a bilayer of α-In2Se3-type In2S3 (fourfold side down) on α-In2Se3-type In2S3 (fourfold side up) in AcBbA AbBcA stacking (at +2% biaxial strain, sites lettered from the bottom, anions in capitals) was studied in HSE06-D3(BJ) on r²SCAN+rVV10 geometries (remark: not checked against measurements; a layer's own planes slip at some shifts, so it may keep its form only by symmetry; sensitive to the layer spacing, which this method didn't relax), where its ΔE relative to AcBbA BcCaB stacking equals 144.11 meV per unit cell. Within r²SCAN with half a core hole, the O atom (of those within 4 Å) whose 1s level changes most at an O vacancy (charge +2) in amorphous InGaZnO4 of low density (5.24 g/cm³) (remark: such values missed their lab check; a learned potential made the glass; some sites aren't minima in HSE06; most sites include a lasting rearrangement of the glass) is found to have a normalized first moment of the O K-edge XAS (528 to 548 eV, 1 eV broadening, aligned to the measured ZnO peak), averaged across the 3 sites with bonds to 2 In and 2 Zn of 538.53 eV, a 5-site mean of the normalised first moment M1/M0 of the O K-edge XAS for absorbers bonded to 1 In, 1 Ga and 1 Zn (528–548 eV integration window, 1 eV broadening, calibrated against the measured ZnO peak) of 538.66 eV, an E_onset(defect) − E_onset(defect-free) for the O K edge of the same atom, averaged over 35 sites of -0.30 eV, an O K-edge absorption onset shift relative to the same atom without the defect, minimum over 35 sites of -1.72 eV, a highest value over 35 sites of the oxygen K-edge X-ray absorption onset shift, referenced to the same atom without the defect of 0.77 eV and a 1σ spread in the O K-edge onset shift across 35 sites of 0.59 eV. Within r²SCAN+rVV10, a single Pt atom adsorbed on the Mo(110) surface at a biaxial tensile strain of 1.5% (remark: this method missed its lab check on metal adatoms) is found to have an adatom adsorption energy, E_ads = E(slab+atom) − E(slab) − E(atom) of -6.710 eV. An F atom (bonded to 3 La of the surface; F-surface La 2.38 to 2.55 Å) of reacted NF3 (split into NO (with O from the slab, on La and O) and 3 × F (on La)) on bare hexagonal La2O3(0001) (coverage 0.83 per nm²) was studied in r²SCAN+rVV10 (remark: other products may be lower), where its height z (z = 0 at the top heavy atom of the adsorbate-free surface) equals 0.4 Å. Within PBEsol on HSE06 geometries, Y on Hf's site next to Zr on Hf's site in HfO2 (Pca21) (charge 0, spin 1/2, about C1 symmetry, nucleus: Hf with 7 O at 2.03 to 2.25 Å, 2.25 Å from the atom with the most spin) (remark: the electron may be partly the host's own) is found to have a net spin within the atom's Voronoi cell of -0.004 electrons. a free-standing α-Al2O3(0001) thin film (corundum, R-3c, 7 cation layers) (indices on the 4.8×4.8×13.0 Å cell, (2×2) cell, no passivation, 2 Mg_Al and 1 V_O per 78 Å² supercell, dopants in the top cation layer) was studied in r²SCAN on r²SCAN+rVV10 geometries (remark: not checked against measurements), where its solution energy (taking up rock-salt MgO and giving off corundum) equals 1.094 eV per Mg and its change in vacuum-level discontinuity on dopant incorporation (surface near the dopants minus remote surface) equals -1.19 eV. a freestanding ZrO2 membrane with (-111) faces and 6 cation layers, derived from the monoclinic P21/c polymorph (2 H2O on each face, 2 La_Zr + 1 V_O per 44 Å² cell, dopants in the subsurface cation layer) was studied in r²SCAN+rVV10 (remark: not checked against measurements), where its layer-resolved mean bond-vector change on doping, cation layer 1 from the dopant side equals 0.52 Å, its layer-resolved mean bond-vector change on doping, cation layer 2 from the dopant side equals 0.54 Å, its layer-resolved mean bond-vector change on doping, cation layer 3 from the dopant side equals 0.18 Å, its layer-resolved mean bond-vector change on doping, cation layer 4 from the dopant side equals 0.09 Å, its layer-resolved mean bond-vector change on doping, cation layer 5 from the dopant side equals 0.05 Å and its layer-resolved mean bond-vector change on doping, cation layer 6 from the dopant side equals 0.03 Å. Within r²SCAN on HSE06 geometries, the H–vacancy complex (H_i–V_Al) in theta-alumina (C2/m) (charge -1, spin 1/2, on the Al site with 4 O at a mean 1.77 Å, about Cs symmetry, nucleus: H with 1 O at 0.97 Å, part of the defect, 6.23 Å from the atom with the most spin) is found to have a ¹H isotropic hyperfine coupling constant of -0.02 MHz, an axial component b of the ¹H hyperfine tensor (with A∥ = a + 2b) of 0.31 MHz and a net spin within the atom's Voronoi cell of 0.000 electrons. The N–N complex (N_i–N_i) in wurtzite gallium nitride (P63mc) (charge state +1, C1 symmetry) was studied in PBEsol at r²SCAN's lattice, where its mean nitrogen–nitrogen neighbour distance (2 neighbours) for the other N atom of the defect equals 1.373 Å and its mean N-N distance to 2 neighbours, one of the two N in the defect equals 1.376 Å. Within r²SCAN on PBEsol geometries, a random distribution of Ti on the Ni sublattice of nickel monosilicide (Pnma) (c = 6.2/100 per lattice site, or 12% relative to Ni sites only) (remark: a cell changed shape, which a film might not allow) is found to have an approx. Ni share of PDOS(EF) of 62 %, an approx. Si share of PDOS(EF) of 16 % and an approx. Ti share of PDOS(EF) of 22 %. Within r²SCAN on r²SCAN+rVV10 geometries, one Ar atom in Si-rich a-SiN:H with 13 at.% H (Si52N56H16 model) (remark: not checked against measurements; the glass is a bond-switching model) is found to have a median activation energy of permeability for 5 model cells (peak of the lowest-barrier path across the glass, gas-phase reference) of 5.67 eV and an overall diffusion barrier along the optimal minimum-energy path (MEP) through the glass, referenced to the lowest-energy site (5-cell median) of 5.11 eV. Within r²SCAN on HSE06 geometries, Al-site Ir (Ir_Al) in 2H-aluminum nitride (charge +1, spin 1/2, about C1 symmetry, nucleus: Al with 4 N at 1.87 to 1.88 Å, 3.25 Å from the atom with the most spin) (remark: the isotropic part lacks core polarization) is found to have an isotropic hyperfine parameter a for ²⁷Al of 18.5 MHz and a ²⁷Al dipolar hyperfine coupling b (A∥ = a_iso + 2b) of 2.09 MHz. Within r²SCAN+rVV10, the reaction 1/2 I2(g) → I(surface) on I/Si(100), coverage 5.1 I nm⁻², adsorbed on the clean p(2×2) buckled-dimer reconstruction (simulation cell with a 1.18 nm² cross-section parallel to the surface) (remark: this method missed its lab check on metals) is found to have an avg. reaction energy, zero to current coverage of -1.99 eV and a mean reaction energy between 3.4 nm⁻² and this coverage of -1.88 eV. Within harmonic transition-state theory on RPBE//rev-vdW-DF2, the conversion of adsorbed CHCHCHCHCHCHO and adsorbed oxygen into adsorbed CHCHCCHCHCHO and adsorbed OH on Rh(100) is found to have a base-10 logarithm of the per-site forward rate constant in s⁻¹ at 200 °C and unit coverages of -2.2, a base-10 logarithm of the per-site forward rate constant in s⁻¹ at 300 °C and unit coverages of 0.4, a base-10 logarithm of the per-site forward rate constant in s⁻¹ at 400 °C and unit coverages of 2.3 and a log₁₀(k_−1/s⁻¹), reverse step, per site with θ = 1 for each reacting adsorbate, T = 300 °C of -0.2. a nitrogen dangling bond with three Ga neighbours plus an added F atom, near the interface of SiO2 grown on the polar faces of GaN (1.1 Å deep in GaN, interface 2, N-face (000-1) GaN/SiO2) was studied in DFT-HSE06 (remark: one site in one model; one charge is only metastable; a lower structure may be missing; the carrier is trapped on other atoms nearby; this method missed its lab check), where its Fermi level position above the GaN VBM where the stable charge state changes between +2 and +1 equals -0.33 eV. Within DFT-r2SCAN, Sc on Hf's site next to Ti on Hf's site in HfZrO4 (Pc) (polar orthorhombic phase, Hf and Zr in alternate (001) planes, charge -1, atom: Sc with 7 O at 2.05 to 2.34 Å, part of the defect) is found to have a ground-state partial charge on scandium from Bader analysis of 2.12 e. Within HISS, trivalent Ge center back-bonded to two Ge atoms and one O atom near the Ge(001)/GeO2 interface (0.9 Å into the Ge from interface 1, total charge 0, reaction: Ge-F + H2O → Ge-OH + HF) (remark: one path at one site in one model; not checked against measurements) is found to have a reaction energy of 0.13 eV. An In atom (bonded to 5 O; to 6 O without the defect; 3.85 Å from the defect) at an O vacancy (charge +2; the missing O was bonded to 3 In; nearest metals In at 2.2 Å, In at 2.3 Å, In at 2.4 Å, Ga at 3.6 Å and Ga at 3.8 Å) in amorphous indium-gallium oxide (3:1 In:Ga) was studied in DFT-r2SCAN (remark: such values missed their lab check, which had only other elements; a learned potential made the glass; includes a lasting rearrangement of the glass), where its ¹¹⁵In NQCC (C_Q) equals -371 MHz and its quadrupole asymmetry parameter η equals 0.42. Within RPBE ΔSCF on r²SCAN+rVV10 geometries, a Mo atom (in F4Mo; bonded to 4 F, and to 2 Ta of the surface) of reacted MoF6 (split into F4Mo (on Ta) and 2 × F (on Ta)) on clean Ta(110) surface (coverage 0.81 × 10¹⁴ cm⁻²) (remark: its lab check passed, but had no case like this; its calibration, in a metal, may not carry over; other products may be lower; less sure for a transition metal in a compound) is found to have a Mo 3d5/2 BE (vs. EF, one-point calibration to experiment) of 228.20 eV. Within rev-vdW-DF2 on r²SCAN+rVV10 geometries, one Ar atom in a-GeSe (at one cell's bottleneck, in a ring of 11 Ge and 5 Se atoms, centred 1.83 Å from the nearest atom of the undisturbed glass, closest contact Ar to Se 3.00 Å) (remark: not checked against measurements; a learned potential made the glass; the top is approximate, as no saddle converged) is found to have an overall permeation barrier along the optimal minimum-energy path (MEP) through the glass, referenced to the isolated gas species of 1.41 eV and a bottleneck energy of the easiest diffusion path through the glass, relative to the most stable site of 1.20 eV. Pt on Zn's site in wurtzite ZnO (P63mc) (net spin 1 μB at charge +1 and 0 μB at charge 0) was studied in DFT-HSE06 (remark: the spin is unsure; such energies were too low in their lab check), where its vertical optical ionization energy, electron to the conduction band, initial charge state 0 equals 1.77 eV and its vertical emission energy for recombination of a valence band hole with the defect in charge state 0 equals 0.78 eV. The Ca–C complex (Ca_Zr–C_O) in monoclinic zirconia (P21/c) (charge state -1, 3-fold coordinated O site, C1 symmetry) was studied in RPBE at r²SCAN's lattice, where its carbon–oxygen bond distance in the defect center equals 1.440 Å. Within optB88-vdW//rev-vdW-DF2, the surface step SiH3N(CH3)2* → N(CH3)2* + SiH3* on Si-terminated C54-TiSi2(111) with a preadsorbed I coverage of 5.9 nm⁻² (1.36 nm² of surface per periodic cell) (remark: the same calculation in rev-vdW-DF2 missed its lab check on clean surfaces' barriers; an adsorbed state may be short-lived; the layer has a lower arrangement that the search missed; the surface itself rearranges) is found to have an ETS − EIS, with the adsorbed reactant as initial state of 0.80 eV. Within B3LYP-D4/C-PCM with 12 explicit outer waters, [CuF3(H2O)3] in aqueous solution (octahedral structure, 2S + 1 = 3) is found to have a d_avg(Cu–F) of 1.907 Å, a mean Cu–O(aqua) distance of 2.027 Å, a number of solute–outer water hydrogen bonds with the solute as donor of 5 and a number of H-bonds accepted by the solute from the outer waters of 4.